r²SCANh gives orthorhombic HfGeO4 (Cmmm, orthorhombic) (-3.6% biaxial strain in the (100) plane, other dimensions held) a calculated bandgap energy of 3.5 eV.

r²SCAN+D3(BJ) predicts that triclinic C7H7IN2O (P-1, triclinic) has a crystal density of 2.107 g cm⁻³, an average nearest-neighbor distance ⟨d_NN⟩ of 1.199 Å, a lattice constant a of 7.617 Å, a length of lattice vector b of 7.961 Å, a unit-cell parameter c of 8.357 Å and a d_avg (I site to first-shell neighbours) of 2.483 Å.

HISS gives tetragonal Ta3Pb (I-42m, tetragonal) a calculated bandgap energy of 0.0 eV. As measured, Ta3Pb (Pm-3n) has a band gap of 0 eV (a metal, no gap).

PET-MAD-S 1.6 (machine-learned potential) predicts that tetragonal Hf2Ti2IrCu (P4/mmm, tetragonal) has a cell volume per atom of 17 Å3/atom.

DFT (r2SCAN) gives tetragonal LaCo2Ge2 (I4/mmm, tetragonal) a cell volume per atom of 17 Å3/atom.

r²SCAN-L predicts that trigonal Nb10Pb7 (P-31m, trigonal) (-2.4% biaxial strain in the (0001) plane) has a density of states within about 0.4 eV of the Fermi energy of 0.679 states/eV per atom.

DFT (LDA) predicts that ZnSc2GeO6 (P-3m1) (remark: doubtful: it includes the strain energy of another functional's geometry) has a formation energy per atom of -2.6 eV per atom.

DFT (r2SCAN) predicts that orthorhombic ScCuO3 (Pbcm, orthorhombic) has a hole eff. mass (directional harmonic avg.) of 1.022 m₀ and a median optical transition energy of 3.069 eV.

DFT-PBEsol gives MoRu6 (C2/m) (-2.4% biaxial strain in the (001) plane) a density of states within about 0.2 eV of the Fermi energy of 1.001 states/eV per atom, an elastic strain energy of 30.22 meV per atom and a mean in-plane stress σ_∥ (positive = tensile) of -15.09 GPa.

DFT-PBEsol gives LaTa2Fe3 (P4/mmm) (spins ferromagnetic) a lattice constant a of 3.035 Å, a unit-cell parameter c of 10.16 Å, a crystal density of 11.86 g cm⁻³ and an average nearest-neighbor distance ⟨d_NN⟩ of 2.611 Å.

DFT (r2SCAN) predicts that tetragonal ZnSnO3 (I4/mcm, tetragonal) has a formation energy per atom of -1.4 eV per atom.

HISS predicts that monoclinic ordered Zn4Al0.5Ga0.5 (C2/m, monoclinic) has a density of states within about 0.2 eV of the Fermi energy of 0.234 states/eV per atom.